{"compound": "SnZn2GeN4", "space_group": "Pmn21", "method": "DFT-r2SCAN", "frequency of the highest polar LO mode [cm-1]": 756}
{"compound": "ScCuSrTe2Se", "space_group": "Cmcm", "method": "r2SCAN and r2SCAN+rVV10", "frequency of the highest polar LO mode [cm-1]": 252}
{"compound": "half-Heusler RuNbSb", "space_group": "F-43m", "method": "DFT-r2SCAN", "frequency of the highest polar LO mode [cm-1]": 297}
{"compound": "delafossite-type CuNdO2", "method": "DFT-r2SCAN", "frequency of the highest polar LO mode [cm-1]": 710}